## monoclinic SrSb2O4 in C2/m, #12, conduction-band electrons
HSE06 + spin-orbit coupling results
absolute Seebeck coefficient S(T = 300 K) at doping level N = 1e+18 cm⁻³: -566 μV K⁻¹
absolute Seebeck coefficient S(T = 300 K) at doping level N = 1e+19 cm⁻³: -370 μV K⁻¹
absolute Seebeck coefficient S(T = 300 K) at doping level N = 1e+20 cm⁻³: -187 μV K⁻¹
absolute Seebeck coefficient S(T = 300 K) at doping level N = 1e+21 cm⁻³: -81 μV K⁻¹

## alpha-Zn2V2O7 in C2/c, Zn 2p core level, reference: zinc, in space group 194
r²SCAN results
EB referred to the valence-band maximum (VBM): 1019.38 eV
shift in binding energy: -2.42 eV
initial-state contribution to the binding energy shift: -4.32 eV
core-hole screening contribution to the binding energy shift: 1.89 eV

## MnI2 in P-3m1
r2SCAN+U+rVV10 results
minimum Mn–I interatomic distance: 2.92 Å

## monoclinic Mo2CuSbO8 in C2/c, #15, T = 300 K
r²SCAN results
frequency ω at which the normalized cumulative κL reaches 50%: 65 1/cm
frequency ω at which the normalized cumulative κL reaches 90%: 416 1/cm

## orthorhombic calcium scandate (CaSc2O4) in Cmcm, #63, T = 300 K
r²SCAN results
frequency ω at which the normalized cumulative κL reaches 50%: 109 1/cm
frequency ω at which the normalized cumulative κL reaches 90%: 281 1/cm

## hexagonal HoHSe in P-6m2, #187
r²SCAN results
remark: signs depend on the cell's orientation
electro-optic coefficient r22: 1.34 pm/V

## β-boracite (Mg3B7O13Cl)
r²SCAN results
remark: has imaginary modes; without LO-TO splitting
top zone-centre optical mode: 1275 1/cm

## orthorhombic MgCaGe in Pnma, #62
r²SCAN results
F_vib including zero-point energy at 50 K: 32 meV atom⁻¹
F_vib including zero-point energy at 100 K: 29 meV atom⁻¹
F_vib including zero-point energy at 200 K: 11 meV atom⁻¹
F_vib including zero-point energy at 298 K: -17 meV atom⁻¹
F_vib including zero-point energy at 600 K: -146 meV atom⁻¹
F_vib including zero-point energy at 1000 K: -376 meV atom⁻¹